DFT results

Task: estimate the SevenNet-0 (machine-learned potential) result for rhombohedral AlScO3 in R-3.
Answer: enthalpy of formation -3.27 eV per atom

Q: What does DFT-LDA give for tetragonal SnCdGe2O4 in I4mm?
A: The enthalpy of formation is -1.21 eV per atom.

Q: What does DFT (PBE) give for rhombohedral Tl2Li4CTe in R-3m?
A: The enthalpy of formation is 0.14 eV per atom.

Q: What does DFT (PBE) give for trigonal AgNaCl2 in P3m1?
A: The enthalpy of formation is -1.14 eV per atom.

Q: What does MACE-MPA-0 (machine-learned potential) give for MnFe2Ni3 in C2/m?
A: The enthalpy of formation is 0.02 eV per atom.

Q: What does DFT (PBEsol) give for orthorhombic SnGaCuAg5 in Pmm2 (remark: doubtful: it includes the strain energy of another functional's geometry)?
A: The enthalpy of formation is 0.00 eV per atom.

Task: estimate the TPSS result for tetragonal In2ZnSe4 in I-4 (remark: doubtful: it includes the strain energy of another functional's geometry).
Answer: enthalpy of formation -0.59 eV per atom

Q: What does rSCAN give for cubic Ti2LaNaO6 in Fm-3m?
A: The enthalpy of formation is -3.35 eV per atom.

Q: What does DFT (PBE) give for rhombohedral Co6Rh6Mn5Ho2 in R3m?
A: The enthalpy of formation is -0.20 eV per atom.

Q: What does DFT (PBEsol) give for orthorhombic YSc4N5 in Immm?
A: The enthalpy of formation is -1.98 eV per atom.

Q: What does MACE-MPA-0 (machine-learned potential) give for tetragonal NbHfSi2O8 in P-4m2?
A: The enthalpy of formation is -2.57 eV per atom.

Task: estimate the DFT (PBE) result for HfW3O8 in C2/m.
Answer: enthalpy of formation -2.13 eV per atom

Task: estimate the r2SCAN meta-GGA result for Pb2ZrSnO6 in Amm2 (remark: doubtful: it includes the strain energy of another functional's geometry).
Answer: enthalpy of formation -2.23 eV per atom

Task: estimate the r2SCAN meta-GGA result for Lu3GeN3O2 in Fmm2.
Answer: enthalpy of formation -2.06 eV per atom

Task: estimate the PET-OMat-S (machine-learned potential) result for WS3 in P4/nmm (remark: doubtful: it includes the strain energy of another functional's geometry).
Answer: enthalpy of formation -0.07 eV per atom

Task: estimate the SCAN result for tetragonal CrTiCa2O6 in P4/mmm (remark: doubtful: it includes the strain energy of another functional's geometry).
Answer: enthalpy of formation -3.08 eV per atom